uncovered monoclinic HfO2 (001), etch step PF3(g) → F (on 2 Hf) + PF2 (on 1 Hf and 1 O), with the surface's Hf-O parted (PF3 breaking its P-F bond), 1.06 nm² slab cell by HSE06-D3(BJ)//r2SCAN+rVV10 (remark: not checked against measurements; the surface is metastable, as it has a lower form) → adsorption energy before reaction (negative if bound) -0.76 eV, reaction energy (from the separated reactants to the product) -3.22 eV
ordered Hf0.5Zr0.5O2 (space group No. 7), Al-Ti pair (Al_Zr–Ti_Hf), polar orthorhombic phase, Hf and Zr in alternate (001) planes, charge -1, atom: Al with 6 O at 1.91 to 2.10 Å, part of the defect by HSE06 ΔSCF on r2SCAN geometries (remark: such values missed their lab check, which had only other elements) → core-level Al 2p binding-energy shift (relative to Al on Hf's site at charge -1) -0.08 eV